Simulation summary

Q: What does r²SCAN give for Ba$_5$Ag$_2$Sn (Fmmm)?
A: The D(E) averaged from about 0.4 eV below to about 0.4 eV above E$_F$ is 0.883 states/eV per atom.

Q: What does r2SCAN+SOC give for Hg substituting for Al in MgCu6Al (P-6m2) (1 in 6)?
A: The D(E) averaged from about 0.4 eV below to about 0.4 eV above E$_F$ is 0.286 states/eV per atom.